Within r²SCAN, V_OH defect (one H inside an O vacancy) in amorphous SnO$_2$ (-1 charge state, H–Sn bond lengths 1.85 Å and 1.92 Å, shortest H···O distance 2.62 Å) (remark: a learned potential made the glass; this method's wavenumbers just missed their lab check) is found to have a frequency of the highest harmonic H mode of 1553 cm^-1 and a Bader net charge on hydrogen of -0.41 e. Within rev-vdW-DF2, the elementary step RhF$_6$* → F* + RhF$_5$* on an Si-terminated MnP-type RhSi(011) slab (lattice setting b < a < c) carrying 12.6 preadsorbed Si per nm² (cell cross-section 1.58 nm^2) (remark: this method missed its lab check on clean surfaces' barriers; the surface itself rearranges; the layer rearranges into a higher form than its reference, and a lower one may exist; the search may have missed a lower arrangement of the layer; no saddle was found on the path; further bonds break past the saddle) is found to have an energy of the highest point on the proposed path relative to the gas-phase reactant of -7.79 eV. the reaction IrCp(CO)2* → Ir(cyclo[CCHCHCHCH])(CO)2* + H* on Ir(211) precovered with 7.7 NH per nm² (cell cross-section 1.82 nm^2) was studied in RPBE//rev-vdW-DF2, where its energy barrier for the surface reaction from the adsorbed initial state equals 1.05 eV, its apparent activation energy relative to the gas-phase reactant equals 0.88 eV and its change in transition-state energy from the clean surface, with both energies relative to the gas equals 2.89 eV. The B$_{Ga}$–Mn$_{Ga}$ pair in hexagonal gallium mononitride (charge -1, C1 symmetry, local vibrational mode: the 4th highest of 7, mainly a stretch of N-B, in a phonon gap) was studied in r²SCAN, where its normalized kinetic energy distribution (KED) weight in the mode for a neighboring N atom 1.71 Å away from the defect's B equals 0.34, its fractional contribution of the defect's boron atom to the kinetic energy of the mode equals 0.26, its normalized kinetic energy distribution (KED) weight in the mode for a neighboring N atom 1.69 Å away from the defect's B equals 0.17 and its vibration angle of the defect's B atom with respect to the c-axis equals 23 °. Substitutional Sc on the Si site at the Si-core 90° Shockley partial in the basal plane of SiC (carborundum) (P6$_3$mc) (4H polytype, Burgers vector 1/3⟨1-100⟩, line along ⟨11-20⟩, glide plane (0001), core structure: glide set, with the double-period reconstruction, one defect per 12.3 Å of line) was studied in HSE06 on r²SCAN geometries (remark: not checked against measurements), where its stable q (core site, E$_F$ − E$_V$ = E$_g$/2) equals -1 e, its lowest-formation-energy charge state in the bulk crystal, E$_F$ at midgap equals -1 e, its charge transition level ε(+1/0) at the dislocation core, relative to the bulk VBM equals 1.46 eV, its charge transition level ε(0/-1) at the dislocation core, relative to the bulk VBM equals 1.48 eV and its 0/-1 charge-state transition energy in the bulk crystal, away from the dislocation, referenced to the bulk valence band edge equals 0.38 eV. The reaction GeH3SiH3(g) → GeH2SiH3* + H* (dissociative adsorption) at the two atoms of one dimer (bare Si and bare Si) on otherwise H-covered Si(001)-2×1 (2.36 nm² cell) was studied in transition-state theory on HSE06-D3(BJ)//r²SCAN+rVV10 (remark: r2SCAN+rVV10 missed its lab check on barriers), where its log10 of the gas-surface reaction rate per available site (s⁻¹) at a reactant partial pressure of 1 Torr and 400 °C equals 4.4, its log10 of the gas-surface reaction rate per available site (s⁻¹) at a reactant partial pressure of 1 Torr and 600 °C equals 3.8, its log10 of the gas-surface reaction rate per available site (s⁻¹) at a reactant partial pressure of 1 Torr and 800 °C equals 3.4, its log10 of the gas-surface reaction rate per available site (s⁻¹) at a reactant partial pressure of 1 Torr and 1000 °C equals 3.2, its log10(k$_f$/s⁻¹) at 400 °C starting from the adsorbed pre-reaction complex equals 10.9 and its log10(k$_f$/s⁻¹) at 600 °C starting from the adsorbed pre-reaction complex equals 11.2. Within LAK on r²SCAN geometries, AlSb (F-43m) with Ge on 3.12% of the Sb sites (5.4×10²⁰ cm⁻³) (periodic array of neutral dopants, at the undoped r2SCAN+rVV10 lattice, no spin-orbit coupling) (remark: the same calculation in HSE06 missed its lab check) is found to have an optical m* (undoped host, RBA, same hole density p) of 0.421 m₀ and an unscreened plasma energy of the undoped host in the rigid-band approximation at the same hole concentration of 1.32 eV. Within r²SCAN, an Li atom occupying an Ta site in amorphous TaB$_2$ (unweighted average over sites) (remark: not checked against measurements; a learned potential made the glass) is found to have a formation energy of the substitutional atom, bulk Li and Ta references of 0.83 eV. Within rev-vdW-DF2, an ordered monolayer of the thiol C6HF5S (R-SH → RS* + ½ H2, R = pentafluorophenyl) on clean Ag(111) single-crystal surface (2-molecule cell, 3.47 molecules/nm²) (remark: without the metal adatoms that real thiolates bind) is found to have a mean count of surface attachment bonds of 3 per molecule and a bond length ⟨r(S_mol–Ag_surf)⟩ of 2.65 Å. S at a vacancy trap site in Pt (platinum) (Fm$\bar{3}$m) was studied in PBEsol on rescaled r²SCAN geometries (remark: not checked against measurements; run without spin, though r2SCAN would give the crystal moments; the small cell strains the interstitial, raising its energy), where its base-10 logarithm of the number of vacancies per host atom needed to bind half of the sulfur atoms at 100 °C equals -35.2, its base-10 logarithm of the number of vacancies per host atom needed to bind half of the sulfur atoms at 400 °C equals -20.0 and its base-10 logarithm of the number of vacancies per host atom needed to bind half of the sulfur atoms at 800 °C equals -13.0. An F atom (in F3S; bonded to S) of reacted SF4 (split into F3S (on Hf and O) and F (on Hf)) on bare monoclinic HfO2(-111) (coverage 0.76 per nm²) was studied in PBEsol ΔSCF on r²SCAN+rVV10 geometries (remark: its lab check passed, but had no case like this; other products may be lower), where its F 1s binding energy (referenced to the vacuum level of the adsorbate-free surface, calibrated to one measured line) equals 692.63 eV. W$_5$Si$_3$ (pentatungsten trisilicide) (I4/mcm) (W$_5$Si$_3$ prototype, [001] tensile loading, all other stresses zero) was studied in r²SCAN (remark: past the first instability in r2SCAN), where its transverse strain ε_[100] under an applied tensile strain of 7.5% equals -1.7 %, its transverse strain ε_[100] under an applied tensile strain of 10% equals -2.2 %, its transverse strain ε_[100] under an applied tensile strain of 12.5% equals -2.7 %, its transverse strain ε_[100] under an applied tensile strain of 15% equals -3.2 %, its transverse strain ε_[100] under an applied tensile strain of 17.5% equals -3.6 % and its transverse strain ε_[100] under an applied tensile strain of 20% equals -4.0 %.